Q: What does r2SCAN+rVV10 with HSE06 band edges give for tetragonal AlGaAs2(100) [zincblende (110)] on top of rhombohedral BaTiF6(11-20)?
A: The ΔEv (film relative to the substrate) is 5.78 eV and the ΔEc (film relative to the substrate) is 0.890 eV.

Q: What does r2SCAN+rVV10 give for the cubic RbF(100)/cubic Ge(110) interface, coincidence cell 3?
A: The work of separation W_sep is 0.215 J/m^2, the shortest nearest-neighbour distance across the interface is 2.14 angstrom and the interfacial dipole shift is -1.98 eV.

Q: What does r2SCAN+rVV10 give for the monoclinic ZrSe3(001)/tetragonal Cu2WS4(001) interface?
A: The work of separation W_sep is 0.257 J/m^2, the shortest nearest-neighbour distance across the interface is 3.51 angstrom and the interfacial dipole shift is -0.0559 eV.

Q: What does r2SCAN+rVV10 with HSE06 band edges give for trigonal Te(10-10) on top of TiO2(110) (P42/mnm), coincidence cell 2?
A: The ΔEv (film relative to the substrate) is 2.85 eV and the ΔEc (film relative to the substrate) is -0.111 eV.

Task: estimate the r2SCAN meta-GGA result for PrPd2As2 [I4/mmm, #139].
Answer: weight gain in the first step of magnesium uptake 2.4 %

Q: What does r2SCAN+rVV10 with HSE06 band edges give for a MAX-phase Ti2GaN(0001)/rhombohedral KLaS2(0001) stack, coincidence cell 2 (remark: this method failed a lab check: a barrier's change between two metals on one substrate)?
A: The Ec − EF at the interface is 3.10 eV and the EF − Ev at the interface is 0.349 eV.

Task: estimate the r2SCAN+rVV10 result for the chalcopyrite MgGeP2(001)/cubic GaAs(110) interface, coincidence cell 2.
Answer: work of separation W_sep 1.24 J/m^2, shortest nearest-neighbour distance across the interface 2.36 angstrom and interfacial dipole shift -0.0268 eV

Task: estimate the r2SCAN+rVV10 result for the B1 MgO(100)/cubic Ca3SnO(100) interface.
Answer: work of separation W_sep 0.617 J/m^2, shortest nearest-neighbour distance across the interface 1.97 angstrom and interfacial dipole shift -0.237 eV

Q: What does r2SCAN+rVV10 with HSE06 band edges give for a CsCl-type TiTc(100)/6H SiC(10-10) stack (remark: this method failed a lab check: a barrier's change between two metals on one substrate)?
A: The Ec − EF at the interface is 1.41 eV and the EF − Ev at the interface is 1.50 eV.

Task: estimate the HSE06+SOC result for an In0.6875Ga0.3125As0.8125Sb0.1875/In0.4375Al0.5625As0.8125Sb0.1875 heterostructure, (001) orientation, at the in-plane lattice constant of InP.
Answer: ΔEc (second layer relative to the first layer) 0.658 eV, ΔEv (first layer relative to the second layer) 0.356 eV, computed band gap of the first layer 0.301 eV and computed band gap of the second layer 1.32 eV

Q: What does r2SCAN+rVV10 give for a vertical HfSeS/W0.5Mo0.5S2 heterostructure of monolayers?
A: The E_bind is 15.8 meV Å⁻², the separation between the two sheets is 3.35 angstrom and the dipole-induced potential step at the interface is 0.0201 eV.

Q: What does r2SCAN+rVV10 give for the orthorhombic CuSe2(010)/tetragonal RbAgO(101) interface?
A: The shortest nearest-neighbour distance across the interface is 2.79 angstrom and the interfacial dipole shift is 2.48 eV.

Q: What does r2SCAN+rVV10 give for the cubic ScAl3(111)/trigonal ZrSe2(0001) interface?
A: The shortest nearest-neighbour distance across the interface is 2.71 angstrom and the interfacial dipole shift is -0.874 eV.

Task: estimate the r2SCAN+rVV10 result for W(110) on HfO2(−111) (baddeleyite structure).
Answer: separation between the metal and substrate slabs 1.56 angstrom

Q: What does r2SCAN+rVV10 give for P-3m1 BaMg2P2(0001) on I4/mmm Ca4As2O(001), fit 2?
A: The work of separation W_sep is 0.861 J/m^2, the shortest nearest-neighbour distance across the interface is 2.69 angstrom and the interfacial dipole shift is 0.502 eV.

Task: estimate the r2SCAN+rVV10 result for a vertical HfSe3/MoS2 heterostructure of monolayers.
Answer: E_bind 17.3 meV Å⁻², separation between the two sheets 3.48 angstrom and dipole-induced potential step at the interface -0.0986 eV